Crystal  Symmetry  System  Functional  Remark  Defect formation enthalpy ΔHf [eV]
LiMgPt4  P-6  neutral Mg_Pt defect (next to 2 Li, 2 Mg and 8 Pt), 36-atom cell, from the pure elements  PBE  doubtful: it includes the strain energy of another functional's geometry  -0.35
ordered Hf0.5Zr0.5SSe  P-3m1  neutral v_S defect, 24-atom cell, from the pure elements  r²SCAN+D3(BJ)  -  4.28
ScGaGeSiO7  P1  neutral O vacancy (site 5 of 7), 33-atom cell, from the pure elements  SevenNet-0 (machine-learned potential)  -  4.08
tetratantalum hafnium pentacarbide  C2/m  neutral v_Ta defect (site 2 of 2), 30-atom cell, from the pure elements  PBE  doubtful: it includes the strain energy of another functional's geometry  4.38
InGaAl4Sb6  P3m1  neutral Al_Sb defect (site 4 of 6), 36-atom cell, from the pure elements  PW91  doubtful: it includes the strain energy of another functional's geometry  1.63
In3Al2As5  Cm  neutral Al interstitial, 30-atom cell, from the pure elements  MACE-MPA-0 (machine-learned potential)  -  1.90
Hg3Zn2SeTe4  Cm  neutral Zn vacancy (next to 4 Te), 30-atom cell, from the pure elements  PBE  doubtful: it includes the strain energy of another functional's geometry  1.32
TaNbC2  R-3m  neutral Nb-on-Ta antisite, 28-atom cell, from the pure elements  LDA  -  0.05
ordered Ga1.5Al0.5O3  R3  neutral Ga_Al defect, 40-atom cell, from the pure elements  LDA  doubtful: it includes the strain energy of another functional's geometry  2.93
LiSbTe2  R-3m  neutral Li_Sb defect, under -1% of biaxial strain in the (0001) plane (on the ordered crystal's own axes), 28-atom cell, from the pure elements  PET-MAD-S 1.6 (machine-learned potential)  -  -1.16
Sr2TiTaO6  P4/mmm  neutral H_i defect, 30-atom cell, from the pure elements  revPBE  doubtful: it includes the strain energy of another functional's geometry  2.95
TiTaNbC3  Imm2  neutral Nb-on-Ti antisite, 30-atom cell, from the pure elements  PET-OMAD-S (machine-learned potential)  -  0.88
ThTc2Si2  I4/mmm  neutral Si_Tc defect, under +1.6% of biaxial strain in the (001) plane (on the ordered crystal's own axes), 25-atom cell, from the pure elements  PBEsol  -  0.59
ordered Hf0.75Zr0.25O2  Amm2  neutral v_O defect (site 5 of 6), 24-atom cell, from the pure elements  r²SCAN  doubtful: it includes the strain energy of another functional's geometry  6.79
Rh3Al  P63/mmc  neutral v_Rh defect, 24-atom cell, Rh-rich  LDA  doubtful: it includes the strain energy of another functional's geometry  2.02
Ba3HfNb2O9  P4/mmm  neutral Ba vacancy (site 2 of 2), 30-atom cell, from the pure elements  MACE-MPA-0 (machine-learned potential)  -  2.67